With vdW-DF-C09, we obtain for Fe1 Sb2 Sc3 Y3 in No. 38 (+2% uniaxial strain along [010]) a volume of 23.7 Å³/atom.

Calculations on a sheet of BiSbS3 with RPBE (remark: doubtful) yield an ionization potential of 6.21 eV.

Calculations on WVS4 in P-6m2 (+1.5% shear strain between [0001] and [11-20]) with PBEsol yield a density of states within about 0.2 eV of the Fermi level of 0.415 states/eV per atom, a spin polarisation near the Fermi level of -22.97 % and a largest spin moment on one atom of 0.426 μB.

Calculations on ordered GaP₀.₈As₀.₂ in No. 44 with GFN1-xTB (tight binding) yield a volume of 22.8 Å³/atom.

With MACE-MPA-0 (machine-learned potential), we obtain for Ba2 O6 Pb1 Sn1 in No. 225 (at 6 GPa) a volume of 14.9 Å³/atom.

With PBE0@PBE, we obtain for a sheet of SnSb2Te4 (+6% uniaxial strain in its plane, at right angles to a shortest lattice vector, other dimensions held) a theoretical band gap of 0.95 eV.

With WC, we obtain for TiAl2 in Cmmm (+2% uniaxial strain along [010]) a theoretical band gap of 0.00 eV.

Calculations on Sn1 Ti3 in No. 221 (+1.5% uniaxial strain along [001], other dimensions held) with PBE yield a mean distance to the nearest neighbour of 2.944 Å, a shortest distance from Ti to its first shell of neighbours of 2.944 Å and a longest distance from Ti to its first shell of neighbours of 2.966 Å.

Calculations on ordered Si₀.₂₅Ge₁.₇₅Mo in No. 6 (+1% biaxial strain in the (001) plane) with PBEsol yield a density of states within about 0.4 eV of the Fermi level of 0.141 states/eV per atom, an energy relative to the unstrained cell of 3.139 meV/atom and a mean in-plane stress, positive in tension of 3.521 GPa.

Calculations on orthorhombic zinc silicon nitride with HSE06@PBE yield a theoretical band gap of 4.67 eV.

With SevenNet-l3i5 (machine-learned potential), we obtain for Al4 Eu1 in No. 139 a lowest optical phonon at the zone centre (negative if imaginary) of 26.49 cm⁻¹.

Calculations on ordered Hf₀.₅Zr₀.₅O₂ in No. 4 (-1.5% biaxial strain in the (010) plane) with PBEsol yield a longest distance from Zr to its first shell of neighbours of 2.226 Å and a strain normal to the (010) plane of 1.039 %.

With PBE, we obtain for Cd1 Mn1 O2 in No. 166 (+2.4% biaxial strain in the (0001) plane) (remark: doubtful) a density of states within about 0.2 eV of the Fermi level of 0.146 states/eV per atom and a spin polarisation near the Fermi level of 84.89 %.

Calculations on ordered Sn₀.₅Ge₀.₅Te in No. 8 (-0.5% biaxial strain in the (100) plane) with PBEsol yield an energy relative to the unstrained cell of 0.729 meV/atom and a mean in-plane stress, positive in tension of -0.410 GPa.

With PBE+U, we obtain for Gd1 Pd1 Si3 in No. 10 a volume of 18.3 Å³/atom.

With PET-OMat-S (machine-learned potential), we obtain for ordered Hf₀.₂₅Zr₀.₅Ti₀.₂₅O₂ in No. 35 a volume of 12.4 Å³/atom.